Q: What does optB88-vdW on rev-vdW-DF2 geometries give for an ordered monolayer of the alkyne C10H18 (R-C≡CH → RCC* + ½ H2, R = octyl) on bare Co(0001) (3.81 molecules per nm², 1 per cell) (remark: not checked against measurements; uncertain by about 0.2 μB)?
A: The change in slab spin moment due to the molecular overlayer (ferromagnetic state) is -1.8 μB per molecule.